DFT results

Task: estimate the DFT (PBEsol) result for a sheet of Janus PtSSe (P3m1) (1 layer).
Answer: computed band gap 1.49 eV

Task: estimate the r2SCAN+D3(BJ)-ATM result for the (11-20) surface of MgZn3S2Se2 (P3m1) (4.0 Å film).
Answer: computed band gap 3.34 eV